Computed values

Crystal; Space group; System; Functional; Remark; Result
CaP4O11; Cmce; interstitial Ca, in the growth that favours it most; r2SCAN with HSE06 band edges; further charges may be stable; formation energy at the VBM for charge state +1 -0.48 eV
tetragonal CaZrV2O8; #119; vanadium-on-Zr antisite, under the most favorable growth conditions for the defect; r2SCAN with HSE06 band edges; -; "formation energy at the VBM for charge state +1 0.34 eV; formation energy at the VBM for charge state 0 2.10 eV; formation energy at the VBM for charge state -1 4.53 eV"
triclinic Ba2P2TeO9; #2; Cl-for-O substitution, 2i site, fractional coordinates 0.04, 0.71, 0.35, growth regime where this defect forms most readily; r2SCAN with HSE06 band edges; further charges may be stable; formation energy at the VBM for charge state +1 -0.68 eV
tetragonal Hf3SiO8; #121; Sm-for-Hf substitution, at (0, 0, 0) on Wyckoff site 2a, growth optimized to form this defect; r2SCAN with HSE06 band edges; -; "formation energy at the VBM for charge state 0 1.80 eV; formation energy at the VBM for charge state -1 2.73 eV"
monoclinic AgInTeS; #9; Mn-for-In substitution, under the most favorable growth conditions for the defect; r2SCAN+rVV10 with HSE06 band edges; further charges may be stable; formation energy at the VBM for charge state -1 1.40 eV
monoclinic ScGa7N8; #8; Mg-for-Sc substitution, under the most favorable growth conditions for the defect; r2SCAN with HSE06 band edges; further charges may be stable; formation energy at the VBM for charge state 0 0.97 eV
trigonal Ti2SnO6; #162; Sb-for-Sn substitution, under the most favorable growth conditions for the defect; r2SCAN with HSE06 band edges; -; formation energy at the VBM for charge state 0 0.62 eV
cubic barium yttrium tantalate; -; H at an interstitial site, under the most favorable growth conditions for the defect; r2SCAN with HSE06 band edges; The perfect crystal gains by a distortion that a defect or a carrier set off in another calculation, so it is probably unstable at 0 K, and these numbers are for the undistorted form; formation energy at the VBM for charge state +1 -1.66 eV
3C-aluminum nitride; -; vanadium-for-Al substitution, under the most favorable growth conditions for the defect; r2SCAN with HSE06 band edges; -; formation energy at the VBM for charge state +1 -1.19 eV
ZrO2; P42/nmc; interstitial Ag, in the growth that favours it most; r2SCAN with HSE06 band edges; -; "formation energy at the VBM for charge state +3 -1.11 eV; formation energy at the VBM for charge state +2 0.43 eV"
o-hafnium oxide; #29; Na-for-Hf substitution, under the most favorable growth conditions for the defect; r2SCAN with HSE06 band edges; further charges may be stable; "formation energy at the VBM for charge state -1 6.10 eV; formation energy at the VBM for charge state -2 7.36 eV; formation energy at the VBM for charge state -3 8.85 eV"
monoclinic MgZn7O8; #8; Al-for-Zn substitution, at (0.58, 0, 0.67) on Wyckoff site 2a, growth optimized to form this defect; r2SCAN with HSE06 band edges; further charges may be stable; formation energy at the VBM for charge state 0 0.40 eV